First-principles data

| Crystal | Case | Method | Remark | Result |
|---|---|---|---|---|
| O at the Σ5 (310)[001] symmetric tilt grain boundary in fcc Ir | interstitial, 1.07 solute atoms per nm² | r2SCAN + Landauer transport | this method missed its lab check on pure metals' clean boundaries; may not be converged | solute-induced increase in specific grain boundary resistance -0.049 fΩ m²; resistance-area product 0.740 fΩ m²; mean electron reflection probability 60.2 %; area-normalised Landauer conductance, G/A 0.8137 ×10¹⁵ S/m² |
| a shorted capacitor of polar (Pca21) Hf0.5Zr0.5O2 (001) between Zr(0001) electrodes | 8 cation planes thick, ordered alloy, hcp Zr strained to fit the film, abrupt single-domain model, polarization counted from cubic fluorite | HSE06 band edges on the r2SCAN+rVV10 line-up | this method missed its lab check; the electrode is strained by up to 6.6%; an electrode reconstructed | electron SBH at the interface on the tail side of the polarization vector 1.32 eV; EC − EF at the interface that the polarisation points towards 1.76 eV; p-type SBH (polarization away from the interface) 4.45 eV; hole barrier height for polarization directed toward the interface 4.00 eV |
| hydrogen interstitial (H_i) in amorphous In-Ga oxide with In:Ga = 1:5 | 180-atom model no. 5 | r2SCAN + transition-state theory | a learned potential made the glass; the activation energy is too high, to judge by measurements | log10 of the defect diffusion coefficient in cm²/s at 100 °C, with the Fermi level at the CBM and trapping at charge -1 -16.7; log10 of the defect diffusion coefficient in cm²/s at 200 °C, with the Fermi level at the CBM and trapping at charge -1 -13.7; log10 of the defect diffusion coefficient in cm²/s at 300 °C, with the Fermi level at the CBM and trapping at charge -1 -11.7; log10 of the defect diffusion coefficient in cm²/s at 400 °C, with the Fermi level at the CBM and trapping at charge -1 -10.3 |
| amorphous In-Ga oxide (In:Ga = 1:1) | O atom (bonded to 3 Ga; 3.24 Å from the defect) at interstitial H (charge +1; as a hydroxyl; nearest metals Ga at 2.4 Å, In at 2.6 Å, Ga at 2.9 Å, In at 3.0 Å and In at 3.2 Å) | LAK on r2SCAN geometries | such values missed their lab check; a learned potential made the glass | oxygen-17 quadrupolar coupling C_Q 3.94 MHz |
| tetragonal (P42/nmc) ZrO2 with Ca on 3.12% of the cation sites and compensating vacancies on 1.56% of the O sites | clamped to the polar phase's (001) plane at -3% biaxial strain, in its own lowest orientation, one quasi-random Zr31CaO63 cell | r2SCAN | the same calculation in r2SCAN+rVV10 missed its lab check | relative energy (polar Pca2_1 film = 0) -14.4 meV per formula unit |
| Ru(acac)3(ad) → Ru(CH₃C(O)CHC(CH₂)O)(acac)2(ad) + H(ad) at the ruthenium (101̄5) surface | acac: acetylacetonate | RPBE//rev-vdW-DF2 | this method puts whole depositions too far uphill | reaction energy with each species adsorbed separately -0.18 eV |
| Zn on B's site beside a vacancy of N in free-standing monolayer h-BN | - | rev-vdW-DF2 | not checked against measurements | formation energy when neutral (from hcp Zn, α-B and N2 gas) 7.76 eV |
| a-Si₃N₄ with 4.3 NH₂/nm² and 4.3 NH/nm² | reaction [C2H3O2]* + HfCp(OMe)3 → OMe* + [C2H3O2]Hf(C5H5)(OMe)2 (HfCp(OMe)3 = (cyclopentadienyl)trimethoxohafnium) at a full inhibitor layer of acetic acid (bound by AcOH + NH2* → C2H3O2* + NH3; 4.3 per nm²), at a gas pressure of 10 Pa, in a 1.16 nm² simulation cell | transition-state theory on r2SCAN+rVV10 | not checked against measurements; a higher saddle may lie on the way; from a constrained structure, not a true saddle; its edge-sharing tetrahedra may be unusually reactive; one patch of a glass that a learned potential made; the slab has a lower form; with estimated vibrations | log10 A (s⁻¹), reaction from the adsorbed state, 250 °C 13.1; base-10 logarithm of the unimolecular rate constant from the adsorbed state in s⁻¹ at 250 °C -0.5 |
| *SiClF₃ → *SiClF₂ + *F on the Co/Si-terminated CoSi(100) facet | - | RPBE//rev-vdW-DF2 | not checked against measurements | reaction energy with each species adsorbed separately -0.52 eV |
| In-Zn-O in the amorphous phase (In:Zn at. ratio 2:1) | O atom (bonded to 4 In; 3.07 Å from the defect) at an O vacancy holding two H (charge 0; as two H on metals; the missing O was bonded to 4 In; nearest metals In at 2.1 Å, In at 2.2 Å, In at 2.7 Å, In at 3.0 Å and In at 3.5 Å) | HSE06 on r2SCAN geometries | such values missed their lab check; a learned potential made the glass; the structure isn't a minimum in HSE06 | oxygen-17 quadrupolar coupling C_Q -2.47 MHz |
| single Mo atom on suspended 1H-MoS₂ monolayer with a nearest opposite-face pair of S vacancies at 2% biaxial tension | adsorbed state, relaxed | r2SCAN+rVV10 | this method missed its lab check | out-of-plane distance from the centre plane of the sheet 1.43 Å |
| amorphous SiO2 with 4.1 OH per nm² | reaction O-H* + MoF6 → O-MoF5* + HF at a full inhibitor layer of butylphosphonic acid (bound by BuPO3H2 + OH* → PC4H10O3* + H2O; 3.4 per nm²), 1.45 nm² cell | optB88-vdW//r2SCAN+rVV10 | not checked against measurements; one patch of a glass that a learned potential made; the slab has a lower form | energy of the transition state with respect to the separated reactants 1.81 eV; activation barrier relative to the adsorbed state 2.72 eV; energy of the adsorbed products relative to the separated reactants 1.26 eV; ΔE_rxn (separated reactants → separated products) 1.24 eV |